Compound; Space group; Functional; Remark; Result
CaCr2O10P2; Fddd; HSE06; -; calculated least direct gap 0.53 eV
NH4SbCl6; C2/c; HSE06; -; "calculated least direct gap 3.41 eV; calculated band gap with spin-orbit coupling 3.41 eV; calculated least direct gap with spin-orbit coupling 3.41 eV"
Fr3H5Pd; P4/mbm; HSE06; -; "calculated least direct gap 3.08 eV; calculated band gap with spin-orbit coupling 2.81 eV; calculated least direct gap with spin-orbit coupling 2.98 eV"
Be4CdTe5; I-4m2; HSE06; -; "calculated least direct gap 2.47 eV; calculated band gap with spin-orbit coupling 2.20 eV; calculated least direct gap with spin-orbit coupling 2.20 eV"
BaMg2Zr2O7; I4/mmm; HSE06; -; "calculated least direct gap 5.23 eV; calculated band gap with spin-orbit coupling 4.69 eV"
Cs3Pm2Te6Tm; C2/m; HSE06; 4f levels left out; "calculated least direct gap 2.47 eV; calculated band gap with spin-orbit coupling 1.59 eV; calculated least direct gap with spin-orbit coupling 2.35 eV"
K2PdS4V; Fddd; HSE06; -; calculated least direct gap 1.03 eV
CeNNaO; R-3m; HSE06; -; "calculated least direct gap 2.33 eV; calculated band gap with spin-orbit coupling 2.21 eV"
CdO6RhSr2; P21/c; HSE06; -; calculated least direct gap 1.60 eV
F8Rb3Ti; Cmcm; r²SCAN; -; calculated least direct gap 2.49 eV
BaO8RuV2; P-3; HSE06; -; calculated least direct gap 1.92 eV
Rb2TiSe2S; P-1; HSE06; -; "calculated least direct gap 2.22 eV; calculated band gap with spin-orbit coupling 2.19 eV"
Cl6CrNaV; P-31c; HSE06; -; calculated least direct gap 1.97 eV
CaEuSb; I4/mmm; HSE06; -; calculated least direct gap 0.62 eV
C18H9N5; P-1; HSE06; -; "calculated least direct gap 2.30 eV; calculated band gap with spin-orbit coupling 2.22 eV"
O6Pb2SbY; Fm-3m; HSE06; -; "calculated least direct gap 3.61 eV; calculated band gap with spin-orbit coupling 3.23 eV; calculated least direct gap with spin-orbit coupling 3.23 eV"
F6NiTi; R-3; HSE06; -; calculated least direct gap 5.11 eV
NaSrB5O9; P21/c; r²SCAN; -; calculated least direct gap 5.90 eV
BrCl4In; C2/c; HSE06; -; "calculated least direct gap 3.97 eV; calculated band gap with spin-orbit coupling 3.75 eV"
Bi2S6Sr5Te2; P-3m1; r2SCAN+rVV10; -; "calculated least direct gap 1.36 eV; calculated band gap with spin-orbit coupling 0.47 eV"
MoO6Y2; I41/acd; HSE06; -; "calculated least direct gap 3.80 eV; calculated band gap with spin-orbit coupling 3.68 eV"
NpRh2S6Tl2; C2/m; HSE06; -; calculated least direct gap 1.55 eV
RbGa3I4; Cmmm; r2SCAN+rVV10; -; "calculated least direct gap 2.06 eV; calculated band gap with spin-orbit coupling 1.94 eV"
AsCl5Rb2; I4mm; r2SCAN+rVV10; -; calculated least direct gap 3.62 eV
SrCO3; P21/m; HSE06; -; "calculated least direct gap 6.67 eV; calculated band gap with spin-orbit coupling 6.52 eV"
AsCuFeO6; C2/c; HSE06; -; calculated least direct gap 2.16 eV
BiCs3O4; Imm2; r2SCAN+rVV10; -; "calculated least direct gap 2.56 eV; calculated band gap with spin-orbit coupling 2.57 eV"
CoO2 (cobalt(IV) oxide); C2/m; HSE06; -; calculated least direct gap 2.33 eV
Dy2S5Sn; Pbam; GW (G0W0@r2SCAN); 4f levels left out; "calculated least direct gap 1.19 eV; quasiparticle weight at valence top 0.75; quasiparticle weight at conduction bottom 0.78; calculated band gap with spin-orbit coupling 1.15 eV; calculated least direct gap with spin-orbit coupling 1.19 eV"
Tl2HfI4Br2; C2/m; HSE06; -; "calculated least direct gap 2.95 eV; calculated band gap with spin-orbit coupling 2.81 eV; calculated least direct gap with spin-orbit coupling 2.84 eV"
BaY2Si3O10; P21/m; GW (G0W0@r2SCAN); -; "calculated least direct gap 7.79 eV; quasiparticle weight at valence top 0.79; quasiparticle weight at conduction bottom 0.86; calculated band gap with spin-orbit coupling 7.77 eV; calculated least direct gap with spin-orbit coupling 7.79 eV"
CuSe3SrY; Pnma; HSE06; -; "calculated least direct gap 1.93 eV; calculated band gap with spin-orbit coupling 1.88 eV"